- Ruddlesden-Popper-type Sr$_4$Ti$_3$O$_{10}$ in which Sr is partly replaced by La and Na (2 and 2, respectively, per 2 formula units), lowest arrangement found, stress-free, space group Pc, the ideal Ruddlesden-Popper cell's axes a ≤ b: PBEsol (remark: not checked against measurements; the Ruddlesden-Popper cell can't hold tilts that may lower it; its symmetry isn't settled; includes local shifts around the defects) average a-axis polar displacement of titanium atoms 0.004 angstrom, site-averaged Ti polar displacement δ$_b$ 0.004 angstrom, mean Ti polar displacement ⟨u$_c$⟩ 0.036 angstrom
- anatase-phase TiO$_2$ in which 1 B and 1 Ta replace Ti atoms in a cell of 16 formula units, most favorable arrangement found, P1 symmetry, no external stress, a ≤ b in the ideal anatase frame: r2SCAN+rVV10 (remark: not checked against measurements; includes local shifts around the defects) average a-axis polar displacement of titanium atoms 0.011 angstrom, site-averaged Ti polar displacement δ$_b$ 0.009 angstrom, mean Ti polar displacement ⟨u$_c$⟩ 0.004 angstrom